DFT results

| compound | symmetry | case | theory | remark | result |
|---|---|---|---|---|---|
| AuAl | P2₁/m | 0.2 at% Au above stoichiometry, axes chosen so that β = 92° | PBEsol + transition-state theory with r2SCAN vibrations | the same calculation in r2SCAN missed its lab check on diffusion in compounds; a lower path may exist | Arrhenius activation energy at 300 °C of the net-transport (not tracer) diffusivity of whole formula units (across (001)) 1.42 eV; log10 of the net-transport (not tracer) diffusivity of whole formula units in cm²/s at 100 °C (across (001)) -23.3; log10 of the net-transport (not tracer) diffusivity of whole formula units in cm²/s at 300 °C (across (001)) -16.6; log10 of the net-transport (not tracer) diffusivity of whole formula units in cm²/s at 400 °C (across (001)) -14.8 |
| CaSi | Cmcm | 0.2 at.% excess Si | r2SCAN + transition-state theory with r2SCAN vibrations | this method missed its lab check on diffusion in compounds; uses lower magnetic states in which it wasn't relaxed; a lower path may exist | diffusion activation energy Q in the b direction at 300 °C for net transport of entire formula units (not tracer diffusion) 1.50 eV; log10 of the mass-transport (not tracer) diffusion coefficient of whole formula units in cm²/s at 100 °C along the b axis -23.8; log10 of the mass-transport (not tracer) diffusion coefficient of whole formula units in cm²/s at 300 °C along the b axis -16.7; log10 of the mass-transport (not tracer) diffusion coefficient of whole formula units in cm²/s at 400 °C along the b axis -14.8; Arrhenius prefactor for net mass transport of formula units along [010], non-tracer diffusivity 0.0003 cm²/s; activation volume of the effective mass-transport diffusion coefficient of complete formula units, non-tracer, ∥ b 1.25 atomic volumes |
| HfSi | Pnma | off-stoichiometric, +0.2 at.% Si | PBEsol + transition-state theory with r2SCAN vibrations | the same calculation in r2SCAN missed its lab check on diffusion in compounds; a lower path may exist | activation energy for net-transport (non-tracer) diffusion of whole formula units along the c axis at 300 °C 4.73 eV; base-10 logarithm of the formula-unit diffusion coefficient for net, non-tracer transport parallel to c, in cm²/s, at 100 °C -64.9; base-10 logarithm of the formula-unit diffusion coefficient for net, non-tracer transport parallel to c, in cm²/s, at 300 °C -42.6; base-10 logarithm of the formula-unit diffusion coefficient for net, non-tracer transport parallel to c, in cm²/s, at 400 °C -36.4 |
| Hf₂Si | I4/mcm | off-stoichiometric, +0.2 at.% Si | RPBE + transition-state theory with r2SCAN vibrations | the same calculation in r2SCAN missed its lab check on diffusion in compounds; a lower path may exist | local Arrhenius slope −kB ∂ln D/∂(1/T) at 300 °C for net-transport, non-tracer D of whole formula units within the basal plane 4.54 eV; log10 of the mass-transport (not tracer) diffusion coefficient of whole formula units in cm²/s at 100 °C in the basal plane -62.5; log10 of the mass-transport (not tracer) diffusion coefficient of whole formula units in cm²/s at 300 °C in the basal plane -41.1; log10 of the mass-transport (not tracer) diffusion coefficient of whole formula units in cm²/s at 400 °C in the basal plane -35.2 |
| Pd₂Al₃ | P3̄m1 | stoichiometric compound | PBEsol + transition-state theory with r2SCAN vibrations | the same calculation in r2SCAN missed its lab check on diffusion in compounds; a lower path may exist | local Arrhenius slope −kB ∂ln D/∂(1/T) at 300 °C for net-transport, non-tracer D of whole formula units within the basal plane 2.57 eV; log10 of the mass-transport (not tracer) diffusion coefficient of whole formula units in cm²/s at 100 °C in the basal plane -34.0; log10 of the mass-transport (not tracer) diffusion coefficient of whole formula units in cm²/s at 300 °C in the basal plane -21.9; log10 of the mass-transport (not tracer) diffusion coefficient of whole formula units in cm²/s at 400 °C in the basal plane -18.5 |
| Al₃Lu | Pm3̄m | stoichiometric compound | r2SCAN + transition-state theory with r2SCAN vibrations | this method missed its lab check on diffusion in compounds; a lower path may exist | activation energy for net-transport (non-tracer) diffusion of whole formula units at 300 °C 4.38 eV; common logarithm of the net-transport formula-unit diffusivity (not a tracer diffusivity) in cm²/s at 100 °C -55.7; common logarithm of the net-transport formula-unit diffusivity (not a tracer diffusivity) in cm²/s at 300 °C -35.1; common logarithm of the net-transport formula-unit diffusivity (not a tracer diffusivity) in cm²/s at 400 °C -29.4; D0 for net transport of whole formula units (not tracer) 3000 cm²/s; activation volume ΔV* of the net-transport diffusion coefficient of complete formula units (not a tracer coefficient) 0.90 atomic volumes |
| Al3Ti | I4/mmm | 0.2 at.% excess Al, D022 structure | RPBE + transition-state theory with r2SCAN vibrations | the same calculation in r2SCAN missed its lab check on diffusion in compounds; a lower path may exist | activation energy for net-transport (non-tracer) diffusion of whole formula units along the c axis at 300 °C 4.33 eV; base-10 logarithm of the formula-unit diffusion coefficient for net, non-tracer transport parallel to c, in cm²/s, at 100 °C -58.8; base-10 logarithm of the formula-unit diffusion coefficient for net, non-tracer transport parallel to c, in cm²/s, at 300 °C -38.6; base-10 logarithm of the formula-unit diffusion coefficient for net, non-tracer transport parallel to c, in cm²/s, at 400 °C -32.9 |
| VSi2 | P6222 | 0.2 at.% excess Si | r2SCAN + transition-state theory with r2SCAN vibrations | this method missed its lab check on diffusion in compounds; leaves out a mechanism that could be faster; a lower path may exist; uses lower magnetic states in which it wasn't relaxed | local Arrhenius slope −kB ∂ln D/∂(1/T) at 300 °C for net-transport, non-tracer D of whole formula units within the basal plane 4.74 eV; log10 of the mass-transport (not tracer) diffusion coefficient of whole formula units in cm²/s at 100 °C in the basal plane -66.0; log10 of the mass-transport (not tracer) diffusion coefficient of whole formula units in cm²/s at 300 °C in the basal plane -43.7; log10 of the mass-transport (not tracer) diffusion coefficient of whole formula units in cm²/s at 400 °C in the basal plane -37.5; D0 for net transport of whole formula units (not tracer), ⟂ c 0.01 cm²/s; basal-plane activation volume for net diffusive transport of whole formula units (not tracer diffusion) 0.64 atomic volumes |
| CuAl₂ | I4/mcm | stoichiometric compound | r2SCAN + transition-state theory with r2SCAN vibrations | this method missed its lab check on diffusion in compounds; a lower path may exist | activation energy for net-transport (non-tracer) diffusion of whole formula units along the c axis at 300 °C 1.79 eV; base-10 logarithm of the formula-unit diffusion coefficient for net, non-tracer transport parallel to c, in cm²/s, at 100 °C -25.6; base-10 logarithm of the formula-unit diffusion coefficient for net, non-tracer transport parallel to c, in cm²/s, at 300 °C -17.1; base-10 logarithm of the formula-unit diffusion coefficient for net, non-tracer transport parallel to c, in cm²/s, at 400 °C -14.8; c-axis Arrhenius prefactor of the net-transport diffusivity of formula units, non-tracer 0.04 cm²/s; activation volume of the effective mass-transport diffusion coefficient of complete formula units, non-tracer, ∥ c 1.12 atomic volumes |
| Al₂Ti | Cmmm | Ti-rich by 0.2 at.%, lattice parameter a smaller than b | PBEsol + transition-state theory with r2SCAN vibrations | the same calculation in r2SCAN missed its lab check on diffusion in compounds; a lower path may exist | diffusion activation energy Q in the a direction at 300 °C for net transport of entire formula units (not tracer diffusion) 2.47 eV; log10 Da of whole formula units (Da in cm²/s, net transport along a, not tracer) at 100 °C -37.3; log10 Da of whole formula units (Da in cm²/s, net transport along a, not tracer) at 300 °C -25.6; log10 Da of whole formula units (Da in cm²/s, net transport along a, not tracer) at 400 °C -22.4 |
| IrSi | Pnma | stoichiometric compound | RPBE + transition-state theory with r2SCAN vibrations | the same calculation in r2SCAN missed its lab check on diffusion in compounds; the perfect crystal would probably distort at 0 K; a lower path may exist; the crystal distorts easily, so it may depend on the cell; may not be converged with the cell's size | activation energy for net-transport (non-tracer) diffusion of whole formula units along the c axis at 300 °C 3.79 eV; base-10 logarithm of the formula-unit diffusion coefficient for net, non-tracer transport parallel to c, in cm²/s, at 100 °C -53.5; base-10 logarithm of the formula-unit diffusion coefficient for net, non-tracer transport parallel to c, in cm²/s, at 300 °C -35.6; base-10 logarithm of the formula-unit diffusion coefficient for net, non-tracer transport parallel to c, in cm²/s, at 400 °C -30.6 |
| RhSi | Pnma | stoichiometric compound | r2SCAN + transition-state theory with r2SCAN vibrations | this method missed its lab check on diffusion in compounds; a lower path may exist | activation energy for net-transport (non-tracer) diffusion of whole formula units along the c axis at 300 °C 5.30 eV; base-10 logarithm of the formula-unit diffusion coefficient for net, non-tracer transport parallel to c, in cm²/s, at 100 °C -68.5; base-10 logarithm of the formula-unit diffusion coefficient for net, non-tracer transport parallel to c, in cm²/s, at 300 °C -43.5; base-10 logarithm of the formula-unit diffusion coefficient for net, non-tracer transport parallel to c, in cm²/s, at 400 °C -36.6; c-axis Arrhenius prefactor of the net-transport diffusivity of formula units, non-tracer 1000 cm²/s; activation volume of the effective mass-transport diffusion coefficient of complete formula units, non-tracer, ∥ c 0.66 atomic volumes |
| HfAl | Cmcm | 0.2 at.% excess Al | r2SCAN + transition-state theory with r2SCAN vibrations | this method missed its lab check on diffusion in compounds; a lower path may exist | activation energy for net-transport (non-tracer) diffusion of whole formula units along the c axis at 300 °C 4.02 eV; base-10 logarithm of the formula-unit diffusion coefficient for net, non-tracer transport parallel to c, in cm²/s, at 100 °C -56.8; base-10 logarithm of the formula-unit diffusion coefficient for net, non-tracer transport parallel to c, in cm²/s, at 300 °C -38.1; base-10 logarithm of the formula-unit diffusion coefficient for net, non-tracer transport parallel to c, in cm²/s, at 400 °C -32.8; c-axis Arrhenius prefactor of the net-transport diffusivity of formula units, non-tracer 0.002 cm²/s; activation volume of the effective mass-transport diffusion coefficient of complete formula units, non-tracer, ∥ c 1.03 atomic volumes |
| RuAl | Pm3̄m | off-stoichiometric, +0.2 at.% Al | r2SCAN + transition-state theory with r2SCAN vibrations | this method missed its lab check on diffusion in compounds; uses lower magnetic states in which it wasn't relaxed; a lower path may exist | activation energy for net-transport (non-tracer) diffusion of whole formula units at 300 °C 3.23 eV; common logarithm of the net-transport formula-unit diffusivity (not a tracer diffusivity) in cm²/s at 100 °C -48.5; common logarithm of the net-transport formula-unit diffusivity (not a tracer diffusivity) in cm²/s at 300 °C -33.3; common logarithm of the net-transport formula-unit diffusivity (not a tracer diffusivity) in cm²/s at 400 °C -29.1; D0 for net transport of whole formula units (not tracer) 1e-05 cm²/s; activation volume ΔV* of the net-transport diffusion coefficient of complete formula units (not a tracer coefficient) 1.05 atomic volumes |
| Mo₃Al | Pm3̄n | off-stoichiometric, +0.2 at.% Al | RPBE + transition-state theory with r2SCAN vibrations | the same calculation in r2SCAN missed its lab check on diffusion in compounds; a lower path may exist | activation energy for net-transport (non-tracer) diffusion of whole formula units at 300 °C 5.09 eV; common logarithm of the net-transport formula-unit diffusivity (not a tracer diffusivity) in cm²/s at 100 °C -70.3; common logarithm of the net-transport formula-unit diffusivity (not a tracer diffusivity) in cm²/s at 300 °C -46.4; common logarithm of the net-transport formula-unit diffusivity (not a tracer diffusivity) in cm²/s at 400 °C -39.7 |
| Al₂Sc | Fd3̄m | off-stoichiometric, +0.2 at.% Sc | PBEsol + transition-state theory with r2SCAN vibrations | the same calculation in r2SCAN missed its lab check on diffusion in compounds; a lower path may exist | activation energy for net-transport (non-tracer) diffusion of whole formula units at 300 °C 1.53 eV; common logarithm of the net-transport formula-unit diffusivity (not a tracer diffusivity) in cm²/s at 100 °C -24.8; common logarithm of the net-transport formula-unit diffusivity (not a tracer diffusivity) in cm²/s at 300 °C -17.6; common logarithm of the net-transport formula-unit diffusivity (not a tracer diffusivity) in cm²/s at 400 °C -15.6 |
| ZrSi₂ | Cmcm | off-stoichiometric, +0.2 at.% Si | RPBE + transition-state theory with r2SCAN vibrations | the same calculation in r2SCAN missed its lab check on diffusion in compounds; a lower path may exist | diffusion activation energy Q in the b direction at 300 °C for net transport of entire formula units (not tracer diffusion) 4.80 eV; log10 of the mass-transport (not tracer) diffusion coefficient of whole formula units in cm²/s at 100 °C along the b axis -67.5; log10 of the mass-transport (not tracer) diffusion coefficient of whole formula units in cm²/s at 300 °C along the b axis -44.9; log10 of the mass-transport (not tracer) diffusion coefficient of whole formula units in cm²/s at 400 °C along the b axis -38.6 |
| ZrSi | Cmcm | off-stoichiometric, +0.2 at.% Si | PBEsol + transition-state theory with r2SCAN vibrations | the same calculation in r2SCAN missed its lab check on diffusion in compounds; a lower path may exist | diffusion activation energy Q in the a direction at 300 °C for net transport of entire formula units (not tracer diffusion) 4.42 eV; log10 Da of whole formula units (Da in cm²/s, net transport along a, not tracer) at 100 °C -61.0; log10 Da of whole formula units (Da in cm²/s, net transport along a, not tracer) at 300 °C -40.2; log10 Da of whole formula units (Da in cm²/s, net transport along a, not tracer) at 400 °C -34.4 |
| Pd₂Si | P6̄2m | off-stoichiometric, +0.2 at.% Si | r2SCAN + transition-state theory with r2SCAN vibrations | this method missed its lab check on diffusion in compounds; the crystal distorts easily, so it may depend on the cell; a lower path may exist | activation energy for net-transport (non-tracer) diffusion of whole formula units along the c axis at 300 °C 1.43 eV; activation volume of the effective mass-transport diffusion coefficient of complete formula units, non-tracer, ∥ c 0.79 atomic volumes |
| ScSi | Cmcm | off-stoichiometric, +0.2 at.% Sc | RPBE + transition-state theory with r2SCAN vibrations | the same calculation in r2SCAN missed its lab check on diffusion in compounds; a lower path may exist | diffusion activation energy Q in the b direction at 300 °C for net transport of entire formula units (not tracer diffusion) 4.12 eV; log10 of the mass-transport (not tracer) diffusion coefficient of whole formula units in cm²/s at 100 °C along the b axis -56.2; log10 of the mass-transport (not tracer) diffusion coefficient of whole formula units in cm²/s at 300 °C along the b axis -36.8; log10 of the mass-transport (not tracer) diffusion coefficient of whole formula units in cm²/s at 400 °C along the b axis -31.4 |
| Zr2Si | I4/mcm | stoichiometric crystal | RPBE + transition-state theory with r2SCAN vibrations | the same calculation in r2SCAN missed its lab check on diffusion in compounds; a lower path may exist | activation energy for net-transport (non-tracer) diffusion of whole formula units along the c axis at 300 °C 5.07 eV; base-10 logarithm of the formula-unit diffusion coefficient for net, non-tracer transport parallel to c, in cm²/s, at 100 °C -68.6; base-10 logarithm of the formula-unit diffusion coefficient for net, non-tracer transport parallel to c, in cm²/s, at 300 °C -44.7; base-10 logarithm of the formula-unit diffusion coefficient for net, non-tracer transport parallel to c, in cm²/s, at 400 °C -38.0 |
| Al3Y | P63/mmc | stoichiometric crystal | r2SCAN + transition-state theory with r2SCAN vibrations | this method missed its lab check on diffusion in compounds; a lower path may exist | activation energy for net-transport (non-tracer) diffusion of whole formula units along the c axis at 300 °C 5.13 eV; base-10 logarithm of the formula-unit diffusion coefficient for net, non-tracer transport parallel to c, in cm²/s, at 100 °C -66.3; base-10 logarithm of the formula-unit diffusion coefficient for net, non-tracer transport parallel to c, in cm²/s, at 300 °C -42.2; base-10 logarithm of the formula-unit diffusion coefficient for net, non-tracer transport parallel to c, in cm²/s, at 400 °C -35.5; c-axis Arrhenius prefactor of the net-transport diffusivity of formula units, non-tracer 800 cm²/s; activation volume of the effective mass-transport diffusion coefficient of complete formula units, non-tracer, ∥ c 0.64 atomic volumes |
| PdSi | Pnma | stoichiometric compound | r2SCAN + transition-state theory with r2SCAN vibrations | this method missed its lab check on diffusion in compounds; a lower path may exist | activation energy for net-transport (non-tracer) diffusion of whole formula units along the c axis at 300 °C 2.41 eV; base-10 logarithm of the formula-unit diffusion coefficient for net, non-tracer transport parallel to c, in cm²/s, at 100 °C -34.1; base-10 logarithm of the formula-unit diffusion coefficient for net, non-tracer transport parallel to c, in cm²/s, at 300 °C -22.7; base-10 logarithm of the formula-unit diffusion coefficient for net, non-tracer transport parallel to c, in cm²/s, at 400 °C -19.6; c-axis Arrhenius prefactor of the net-transport diffusivity of formula units, non-tracer 0.03 cm²/s; activation volume of the effective mass-transport diffusion coefficient of complete formula units, non-tracer, ∥ c 1.03 atomic volumes |
| NiSi | Pnma | off-stoichiometric, +0.2 at.% Ni | PBEsol + transition-state theory with r2SCAN vibrations | the same calculation in r2SCAN missed its lab check on diffusion in compounds; a lower path may exist | activation energy for net-transport (non-tracer) diffusion of whole formula units along the c axis at 300 °C 2.33 eV; base-10 logarithm of the formula-unit diffusion coefficient for net, non-tracer transport parallel to c, in cm²/s, at 100 °C -33.4; base-10 logarithm of the formula-unit diffusion coefficient for net, non-tracer transport parallel to c, in cm²/s, at 300 °C -22.4; base-10 logarithm of the formula-unit diffusion coefficient for net, non-tracer transport parallel to c, in cm²/s, at 400 °C -19.3 |
| Cu3Al | Pmmn | 0.2 at.% excess Al, with the a axis shorter than b | RPBE + transition-state theory with r2SCAN vibrations | the same calculation in r2SCAN missed its lab check on diffusion in compounds; leaves out a mechanism that could be faster; a lower path may exist | activation energy for net-transport (non-tracer) diffusion of whole formula units along the c axis at 300 °C 1.57 eV; base-10 logarithm of the formula-unit diffusion coefficient for net, non-tracer transport parallel to c, in cm²/s, at 100 °C -24.1; base-10 logarithm of the formula-unit diffusion coefficient for net, non-tracer transport parallel to c, in cm²/s, at 300 °C -17.0; base-10 logarithm of the formula-unit diffusion coefficient for net, non-tracer transport parallel to c, in cm²/s, at 400 °C -14.9 |
| Ru2Si | Pnma | stoichiometric crystal | r2SCAN + transition-state theory with r2SCAN vibrations | this method missed its lab check on diffusion in compounds; a lower path may exist | diffusion activation energy Q in the a direction at 300 °C for net transport of entire formula units (not tracer diffusion) 3.77 eV; log10 Da of whole formula units (Da in cm²/s, net transport along a, not tracer) at 100 °C -50.8; log10 Da of whole formula units (Da in cm²/s, net transport along a, not tracer) at 300 °C -33.1; log10 Da of whole formula units (Da in cm²/s, net transport along a, not tracer) at 400 °C -28.1; a-axis Arrhenius prefactor of the formula-unit diffusivity for net mass transport, non-tracer 1 cm²/s; activation volume for net-transport (non-tracer) diffusion of whole formula units along the a axis 0.95 atomic volumes |
| Al3Ni | Pnma | 0.2 at.% excess Al | r2SCAN + transition-state theory with r2SCAN vibrations | this method missed its lab check on diffusion in compounds; leaves out a mechanism that could be faster; a lower path may exist | activation energy for net-transport (non-tracer) diffusion of whole formula units along the c axis at 300 °C 2.70 eV; base-10 logarithm of the formula-unit diffusion coefficient for net, non-tracer transport parallel to c, in cm²/s, at 100 °C -38.1; base-10 logarithm of the formula-unit diffusion coefficient for net, non-tracer transport parallel to c, in cm²/s, at 300 °C -25.4; base-10 logarithm of the formula-unit diffusion coefficient for net, non-tracer transport parallel to c, in cm²/s, at 400 °C -21.9; c-axis Arrhenius prefactor of the net-transport diffusivity of formula units, non-tracer 0.02 cm²/s; activation volume of the effective mass-transport diffusion coefficient of complete formula units, non-tracer, ∥ c 0.51 atomic volumes |
| Ta2Si | I4/mcm | stoichiometric crystal | PBEsol + transition-state theory with r2SCAN vibrations | the same calculation in r2SCAN missed its lab check on diffusion in compounds; a lower path may exist | local Arrhenius slope −kB ∂ln D/∂(1/T) at 300 °C for net-transport, non-tracer D of whole formula units within the basal plane 6.51 eV; log10 of the mass-transport (not tracer) diffusion coefficient of whole formula units in cm²/s at 100 °C in the basal plane -86.6; log10 of the mass-transport (not tracer) diffusion coefficient of whole formula units in cm²/s at 300 °C in the basal plane -55.9; log10 of the mass-transport (not tracer) diffusion coefficient of whole formula units in cm²/s at 400 °C in the basal plane -47.4 |
| Al4Ca | I4/mmm | 0.2 at.% excess Al | r2SCAN + transition-state theory with r2SCAN vibrations | this method missed its lab check on diffusion in compounds; a lower path may exist | activation energy for net-transport (non-tracer) diffusion of whole formula units along the c axis at 300 °C 5.65 eV; base-10 logarithm of the formula-unit diffusion coefficient for net, non-tracer transport parallel to c, in cm²/s, at 100 °C -70.0; base-10 logarithm of the formula-unit diffusion coefficient for net, non-tracer transport parallel to c, in cm²/s, at 300 °C -43.8; base-10 logarithm of the formula-unit diffusion coefficient for net, non-tracer transport parallel to c, in cm²/s, at 400 °C -36.3; c-axis Arrhenius prefactor of the net-transport diffusivity of formula units, non-tracer 800000 cm²/s; activation volume of the effective mass-transport diffusion coefficient of complete formula units, non-tracer, ∥ c 1.58 atomic volumes |
| LuSi | Cmcm | stoichiometric compound | RPBE + transition-state theory with r2SCAN vibrations | the same calculation in r2SCAN missed its lab check on diffusion in compounds; a lower path may exist | diffusion activation energy Q in the a direction at 300 °C for net transport of entire formula units (not tracer diffusion) 4.47 eV; log10 Da of whole formula units (Da in cm²/s, net transport along a, not tracer) at 100 °C -59.8; log10 Da of whole formula units (Da in cm²/s, net transport along a, not tracer) at 300 °C -38.7; log10 Da of whole formula units (Da in cm²/s, net transport along a, not tracer) at 400 °C -32.8 |
| Pt₂Al₃ | P3̄m1 | off-stoichiometric, +0.2 at.% Al | RPBE + transition-state theory with r2SCAN vibrations | the same calculation in r2SCAN missed its lab check on diffusion in compounds; a lower path may exist | local Arrhenius slope −kB ∂ln D/∂(1/T) at 300 °C for net-transport, non-tracer D of whole formula units within the basal plane 2.30 eV; log10 of the mass-transport (not tracer) diffusion coefficient of whole formula units in cm²/s at 100 °C in the basal plane -34.9; log10 of the mass-transport (not tracer) diffusion coefficient of whole formula units in cm²/s at 300 °C in the basal plane -24.0; log10 of the mass-transport (not tracer) diffusion coefficient of whole formula units in cm²/s at 400 °C in the basal plane -21.0 |
| Mo₅Si₃ | I4/mcm | off-stoichiometric, +0.2 at.% Mo | RPBE + transition-state theory with r2SCAN vibrations | the same calculation in r2SCAN missed its lab check on diffusion in compounds; a lower path may exist | activation energy for net-transport (non-tracer) diffusion of whole formula units along the c axis at 300 °C 3.33 eV; base-10 logarithm of the formula-unit diffusion coefficient for net, non-tracer transport parallel to c, in cm²/s, at 100 °C -44.9; base-10 logarithm of the formula-unit diffusion coefficient for net, non-tracer transport parallel to c, in cm²/s, at 300 °C -29.2; base-10 logarithm of the formula-unit diffusion coefficient for net, non-tracer transport parallel to c, in cm²/s, at 400 °C -24.9 |